* ScHf2N2S2 (space group R-3m): DFT-r2SCAN net magnetization 0.00 Bohr magnetons per atom
* TaVNiPt5 (space group P4/mmm): DFT-r2SCAN net magnetization 0.26 Bohr magnetons per atom
* Hf3ZnC2 (space group P63/mmc): DFT-r2SCAN (remark: the magnetic order is undecided) net magnetization 0.08 Bohr magnetons per atom
* AgCu2TaTe2S2 (space group P222): DFT-r2SCAN net magnetization 0.00 Bohr magnetons per atom
* KCu2SiS4 (space group Pbcm): DFT-r2SCAN net magnetization 0.00 Bohr magnetons per atom
* TiO(TeO3) (space group Pnma): r²SCAN+D4 net magnetization 0.00 Bohr magnetons per atom
* Cu2BeGeSe4 (space group I-4): DFT-r2SCAN net magnetization 0.00 Bohr magnetons per atom
* LaPdGe (space group I41md): DFT-r2SCAN net magnetization 0.00 Bohr magnetons per atom